Simulation summary

Task: estimate the r²SCAN+rVV10 on rev-vdW-DF2 geometries result for an ordered monolayer of the thiol C6HF5S (R-SH → RS* + H*, R = pentafluorophenyl, H* on a surface anion) on clean GaN(10$\bar{1}$0) surface (remark: not checked against measurements; a small difference, which magnifies errors).
Answer: reaction energy per additional molecule as coverage goes from 2.43 to 3.04 nm⁻² (negative if favourable) -3.6 eV and reaction energy per additional molecule as coverage goes from 3.04 to 4.06 nm⁻² (negative if favourable) -2.4 eV

Q: What does rev-vdW-DF2 give for an ordered monolayer of the carboxylic acid C13H26O2 (R-COOH → RCOO* + H*, R = dodecyl, H* on a surface anion) on clean rutile TiO$_2$(110) (remark: not checked against measurements; sensitive to the slab's thickness; a small difference, which magnifies errors; at one density or more, not every molecule is bonded to the surface; at one density or more, protons moved, so the layer isn't quite the equation's product)?
A: The reaction energy per additional molecule as coverage goes from 3.49 to 5.23 nm⁻² (negative if favourable) is -1.8 eV.

Task: estimate the rev-vdW-DF2 result for an ordered monolayer of the phosphonic acid C12H27O3P (R-PO(OH)2 → RPO3H* + ½ H2, R = dodecyl) on bare Ag(111) substrate (remark: not checked against measurements; a small difference, which magnifies errors).
Answer: reaction energy per additional molecule as coverage goes from 3.47 to 3.97 nm⁻² (negative if favourable) -2.5 eV and reaction energy per additional molecule as coverage goes from 3.97 to 4.63 nm⁻² (negative if favourable) -1.4 eV

Q: What does optB88-vdW on rev-vdW-DF2 geometries give for an ordered monolayer of the phosphonic acid C7H9O3P (R-PO(OH)2 → RPO3H* + ½ H2, R = benzyl) on clean NiAl(110) surface (remark: not checked against measurements; a small difference, which magnifies errors)?
A: The reaction energy per additional molecule as coverage goes from 3.46 to 4.33 nm⁻² (negative if favourable) is -2.8 eV.

Q: What does optB88-vdW on rev-vdW-DF2 geometries give for an ordered monolayer of the amine C4H11N (R-NH2 → RNH2*, R = butyl) on bare Au(111) substrate (remark: not checked against measurements; without the herringbone reconstruction; a small difference, which magnifies errors; at one density or more, not every molecule is bonded to the surface)?
A: The reaction energy per additional molecule as coverage goes from 3.92 to 4.58 nm⁻² (negative if favourable) is 0.1 eV and the reaction energy per additional molecule as coverage goes from 4.58 to 5.49 nm⁻² (negative if favourable) is -1.8 eV.

Task: estimate the r²SCAN+rVV10 on rev-vdW-DF2 geometries result for an ordered monolayer of the thiol C12H23F3S (R-SH → RS* + H*, R = 12,12,12-trifluorododecyl, H* on a surface anion) on clean α-Al$_2$O$_3$(0001) surface (remark: not checked against measurements; a small difference, which magnifies errors; at one density or more, protons moved, so the layer isn't quite the equation's product; at one density or more, includes a rearrangement of the surface; at one density or more, a surface atom has sunk, which raises the work function, and another form may be as low).
Answer: reaction energy per additional molecule as coverage goes from 3.41 to 3.83 nm⁻² (negative if favourable) -3.0 eV

Q: What does BEEF-vdW on rev-vdW-DF2 geometries give for an ordered monolayer of the sulfonic acid C4H10O3S (R-SO3H → RSO3* + ½ H2, R = butyl) on bare Ni(111) (remark: not checked against measurements; a small difference, which magnifies errors)?
A: The reaction energy per additional molecule as coverage goes from 3.21 to 3.85 nm⁻² (negative if favourable) is 0.1 eV and the reaction energy per additional molecule as coverage goes from 3.85 to 4.81 nm⁻² (negative if favourable) is -0.8 eV.

Task: estimate the r²SCAN+rVV10 on rev-vdW-DF2 geometries result for an ordered monolayer of the phosphonic acid C12H24F3O3P (R-PO(OH)2 → RPO3H* + ½ H2, R = 12,12,12-trifluorododecyl) on bare Pt(111) substrate (remark: not checked against measurements; a small difference, which magnifies errors; at one density or more, includes a rearrangement of the surface).
Answer: reaction energy per additional molecule as coverage goes from 4.28 to 5.00 nm⁻² (negative if favourable) -2.2 eV

Q: What does r²SCAN+rVV10 on rev-vdW-DF2 geometries give for an ordered monolayer of the phosphonic acid C11H26NO3P (R-PO(OH)2 → RPO3H* + ½ H2, R = 11-aminoundecyl) on bare Co(0001) substrate (remark: not checked against measurements; a small difference, which magnifies errors)?
A: The reaction energy per additional molecule as coverage goes from 3.17 to 3.81 nm⁻² (negative if favourable) is -3.2 eV and the reaction energy per additional molecule as coverage goes from 3.81 to 4.76 nm⁻² (negative if favourable) is -2.5 eV.

Q: What does BEEF-vdW on rev-vdW-DF2 geometries give for an ordered monolayer of the phosphonic acid C10H6F17O3P (R-PO(OH)2 → RPO3H* + ½ H2, R = 1H,1H,2H,2H-perfluorodecyl) on bare Rh(111) substrate (remark: not checked against measurements; a small difference, which magnifies errors)?
A: The reaction energy per additional molecule as coverage goes from 2.30 to 2.68 nm⁻² (negative if favourable) is -3.2 eV and the reaction energy per additional molecule as coverage goes from 2.68 to 3.22 nm⁻² (negative if favourable) is -1.8 eV.

Q: What does r²SCAN+rVV10 on rev-vdW-DF2 geometries give for an ordered monolayer of the amine C8H19N (R-NH2 → RNH2*, R = octyl) on clean rutile GeO$_2$(110) (remark: not checked against measurements; sensitive to the slab's thickness; a small difference, which magnifies errors)?
A: The reaction energy per additional molecule as coverage goes from 2.80 to 3.74 nm⁻² (negative if favourable) is -1.4 eV.

Task: estimate the rev-vdW-DF2 result for an ordered monolayer of the phosphonic acid C11H23O3P (R-PO(OH)2 → RPO3H* + H*, R = undec-10-enyl, H* on a surface anion) on bare m-ZrO$_2$($\bar{1}$11) surface (remark: not checked against measurements; a small difference, which magnifies errors; at one density or more, a proton has passed between the heads, so the equation gives their average form; at one density or more, protons moved, so the layer isn't quite the equation's product).
Answer: reaction energy per additional molecule as coverage goes from 2.25 to 4.51 nm⁻² (negative if favourable) -2.3 eV

Task: estimate the optB88-vdW on rev-vdW-DF2 geometries result for an ordered monolayer of the alkene C8H8 (Ge-H* + R-CH=CH2 → Ge-CH2CH2R*, R = phenyl) on Ge(111), with one H on each top Ge atom (remark: not checked against measurements; a small difference, which magnifies errors).
Answer: reaction energy per additional molecule as coverage goes from 3.61 to 4.81 nm⁻² (negative if favourable) -1.3 eV

Q: What does optB88-vdW on rev-vdW-DF2 geometries give for an ordered monolayer of the carboxylic acid C11H5F17O2 (R-COOH → RCOO* + ½ H2, R = 1H,1H,2H,2H-perfluorodecyl) on bare Nb(110) substrate (remark: not checked against measurements; a small difference, which magnifies errors; at one density or more, a carboxylate has bent over, and binds through its carbon too)?
A: The reaction energy per additional molecule as coverage goes from 2.61 to 3.26 nm⁻² (negative if favourable) is -5.5 eV and the reaction energy per additional molecule as coverage goes from 3.26 to 3.72 nm⁻² (negative if favourable) is -3.0 eV.

Q: What does optB88-vdW on rev-vdW-DF2 geometries give for an ordered monolayer of the carboxylic acid C12H25NO2 (R-COOH → RCOO* + ½ H2, R = 11-aminoundecyl) on bare Cu(100) substrate (remark: not checked against measurements; a small difference, which magnifies errors)?
A: The reaction energy per additional molecule as coverage goes from 3.94 to 4.51 nm⁻² (negative if favourable) is -2.3 eV and the reaction energy per additional molecule as coverage goes from 4.51 to 5.26 nm⁻² (negative if favourable) is -2.8 eV.

Q: What does rev-vdW-DF2 give for an ordered monolayer of the carboxylic acid C12H25NO2 (R-COOH → RCOO* + H*, R = 11-aminoundecyl, H* on a surface anion) on bare monoclinic HfO2(001) (remark: not checked against measurements; the surface may rebuild to a lower form; a small difference, which magnifies errors; at one density or more, includes a rearrangement of the surface)?
A: The reaction energy per additional molecule as coverage goes from 2.53 to 3.79 nm⁻² (negative if favourable) is -3.2 eV.